DFT results

Calculations on Al4 Ni1 Si2 Th1 (space group No. 123) with r²SCAN yield a states at the Fermi level per eV per atom of its element (Th 6d) of 0.84, a states at the Fermi level per eV per atom of its element (Th 5f) of 0.44, a states at the Fermi level per eV per atom of its element (Ni 3d) of 0.25, a states at the Fermi level per eV per atom of its element (Al 3p) of 0.18 and a states at the Fermi level per eV per atom of its element (Si 3p) of 0.29. Calculations on Al3 C3 W4 Zr2 (space group No. 15) with r²SCAN yield a resistivity times mean free path along worst axis of 37.6 ×10⁻¹⁶ Ω m².